DFT results

- H abstraction from adsorbed BHOC(CH3)(CHC(CH3)(O)), giving BOC(CH3)(CHC(CH3)(O))* + H*, on Ir(111): rev-vdW-DF2 (remark: not checked against measurements) ΔE of reaction with adsorbates at infinite separation -0.67 eV
- N4 Si3, Si PKA, β-Si3N4 structure, PKA coordinated by 4 N, 182-atom supercell, 0 K, recoil direction ~3° from [10-10] and 51° from the direction to a bonded neighbor, impact parameter 1.1 Å with the Si atom 2.8 Å ahead: r2SCAN molecular dynamics (remark: not checked against measurements) displacement threshold Td for residual damage of any type 34.2 eV, threshold displacement energy for Frenkel pair formation (not necessarily involving the struck atom) 34.2 eV
- gas-phase reaction [ZnF2]2 → 2 ZnF2: CCSD(T)//PBE0-D3(BJ) (remark: not checked against measurements) dissociation enthalpy ΔH at 298 K 141.9 kJ/mol
- amorphous SiOCN with 11% H (modelled as Si40O40N18C10H14), one H2 molecule, at one cell's bottleneck, in a ring of 11 Si, 5 N and 6 O atoms, centred 1.84 Å from the nearest atom of the undisturbed glass, closest contact H to H 1.86 Å: r2SCAN on r2SCAN+rVV10 geometries (remark: not checked against measurements; the glass is a bond-switching model; one of the path's saddles is unconfirmed, so the barrier may be too low) bottleneck energy of the easiest permeation path through the glass, relative to the permeant in vacuum 0.09 eV, overall diffusion barrier along the optimal minimum-energy path (MEP) through the glass, referenced to the lowest-energy site 0.14 eV